Calculated properties

[SCAN+rVV10] (001) Ta2MoO6 surface in P4_2/mnm, 4.3-Å-thick slab: calculated band gap = 0.0 eV
[v2-sregTM] (100) CaRhPtGa2 surface in P4/nmm, 6.4-Å-thick slab: calculated band gap = 0.0 eV
[r²SCAN+D3(BJ)] LaOsGe3 in I4mm: calculated band gap = 0.0 eV
[HISS] (10-10) Mg3RhCu2In3 surface in P-62m, 6.6-Å-thick slab: calculated band gap = 0.0 eV